r2SCAN+U+rVV10 gives NaTl2TiBr6 (space group P-1, triclinic) a sizes of spin moments (with spin-orbit coupling, Ti) of 0.88 μB and a net spin moment (with spin-orbit coupling) of 1.00 μB per formula unit.

r2SCAN meta-GGA gives V2Pt9Ga (space group P4/mmm, tetragonal) a sizes of spin moments (with spin-orbit coupling, V) of 1.44 μB.

r2SCAN meta-GGA predicts that RbIrIO6 (space group P312, trigonal) has a sizes of spin moments (with spin-orbit coupling, Ir) of 0.41 μB and a net spin moment (with spin-orbit coupling) of 0.94 μB per formula unit.

r2SCAN+rVV10 gives K4InNp3S8 (space group R-3m, rhombohedral) a sizes of spin moments (with spin-orbit coupling, Np) of 3.46 μB and a net spin moment (with spin-orbit coupling) of 11.50 μB per formula unit.

r2SCAN meta-GGA gives TiGaSb (space group P4/nmm, tetragonal) a sizes of spin moments (with spin-orbit coupling, Ti) of 0.41 μB and a net spin moment (with spin-orbit coupling) of 0.58 μB per formula unit.

r2SCAN+U predicts that Ra2ScNpO6 (space group Fm-3m, cubic) has a sizes of spin moments (with spin-orbit coupling, Np) of 1.71 μB.

r2SCAN meta-GGA predicts that UNbB4 (space group P6/mmm, hexagonal) has a sizes of spin moments (with spin-orbit coupling, U) of 0.85 μB.

r2SCAN+rVV10 gives Cs3U3NpS8 (space group R-3m, rhombohedral) a sizes of spin moments (with spin-orbit coupling, U) of 2.23 μB, a sizes of spin moments (with spin-orbit coupling, Np) of 3.44 μB and a net spin moment (with spin-orbit coupling) of 11.52 μB per formula unit.

r2SCAN meta-GGA gives La3Y2NpN6 (space group C2/m) a sizes of spin moments (with spin-orbit coupling, Np) of 2.43 μB.

r2SCAN meta-GGA predicts that FeCoNiPt (space group Pmmm, orthorhombic) has a sizes of spin moments (with spin-orbit coupling, Fe) of 3.21 μB, a sizes of spin moments (with spin-orbit coupling, Co) of 2.00 μB, a sizes of spin moments (with spin-orbit coupling, Ni) of 0.79 μB, a sizes of spin moments (with spin-orbit coupling, Pt) of 0.36 μB and a net spin moment (with spin-orbit coupling) of 6.02 μB per formula unit.

r2SCAN+rVV10 gives Na2CeAcTe4 (space group P2/m) a sizes of spin moments (with spin-orbit coupling, Ce) of 1.04 μB.

r2SCAN+rVV10 gives AgOsCl2F6 (space group Cmmm, orthorhombic) a sizes of spin moments (with spin-orbit coupling, Os) of 1.35 μB and a net spin moment (with spin-orbit coupling) of 2.91 μB per formula unit.

r2SCAN meta-GGA predicts that LaPaV2O8 (space group I-4, tetragonal) has a sizes of spin moments (with spin-orbit coupling, Pa) of 0.16 μB and a net spin moment (with spin-orbit coupling) of 1.98 μB per formula unit.

r2SCAN+rVV10 predicts that HgNp2I6 (space group P-31m, trigonal) has a sizes of spin moments (with spin-orbit coupling, Np) of 3.69 μB.

r2SCAN+rVV10 predicts that BaAuVTe3 (space group P21/m, monoclinic) has a sizes of spin moments (with spin-orbit coupling, V) of 2.31 μB and a net spin moment (with spin-orbit coupling) of 2.20 μB per formula unit.

r2SCAN meta-GGA predicts that Nb3Co8Pt (space group P3m1, trigonal) has a sizes of spin moments (with spin-orbit coupling, Co) of 1.81 μB and a net spin moment (with spin-orbit coupling) of 13.69 μB per formula unit.